Within rev-vdW-DF2, Cu(cyclo[CH2CH2CHCHCH2CHCHCH]) adsorbed on Al/Cu-terminated θ-CuAl2(101) is found to have an adsorbate net charge from Bader charge analysis of -1.29 e, an adsorption-induced work function change at a coverage of one adsorbate per 1.41 nm² of -0.48 eV and a largest harmonic frequency of the adsorbed species of 3055 cm-1.
the gas-phase dissociation Te(NH2)(NEt2) → Te(NH2) + NEt2 was studied in B2GP-PLYP-D3(BJ)//ωB97X-D3(BJ) (remark: not checked against measurements), where its bond dissociation energy at 0 K equals 1.84 eV.